Calculated properties

crystal  method  remark  result
melt-quenched amorphous S0.82Si0.18  a learned potential  -  mass density 1.749 g/cc; total atomic number density 33.60 atoms/nm³; mean coordination number ⟨r⟩ 2.365
melt-quenched amorphous C0.35H0.28Si0.27O0.1 (density 2.338 g/cm³)  r²SCAN  a learned potential made the glass  static relative permittivity 6.85